Computed values

[r2SCAN+rVV10] rhombohedral CaCu2SnGeTe4 [#160]: formation energy = -0.4 eV atom⁻¹